HSE06-D3(BJ)//r2SCAN+rVV10 run on α-quartz SiO2(10-10) with 7.6 vicinal silanols per nm², etch step (*O)3Si(OH) + HF(g) + HF(g) → (*O)3SiF + HF(g) + H2O(g) (HF replacing OH, with a second HF as the proton's relay), 1.31 nm² cell (remark: not checked against measurements) finished: total adsorption energy of the two co-adsorbed reactants (negative for exothermic adsorption) = -1.11 eV, E_rxn (non-interacting products minus non-interacting reactants) = 0.06 eV, ΔE_rxn from isolated reactants to adsorbed products (before desorption) = -0.92 eV, E(both gaseous products desorbed) − E(both adsorbed) = 0.98 eV
RPBE//r2SCAN+rVV10 run on (111) surface of silicon with one H atop every top-layer Si atom, etch step (*Si)3SiF + HF(g) + H2O(g) → (*Si)2SiF2 + *SiH + H2O(g) (HF breaking the Si-Si back bond, with H2O as the proton's relay), in-plane supercell area: 1.15 nm2 (remark: not checked against measurements) finished: total adsorption energy of both molecules before reaction, negative if bound = -0.35 eV